O-vacancy complex with 2 N in place of 2 neighboring O, near the interface between amorphous HfO₂ and the amorphous In₂O₃ beneath it, 0.6 Å into the amorphous In2O3 from interface 1
functional: HISS
remark: one site in one model; one charge is only metastable; the glass itself may hold the carrier; includes a wider rearrangement of the stack; the same calculation in HSE06 missed its lab check
+1/0 trap level above the valence band edge of amorphous In₂O₃: 3.40 eV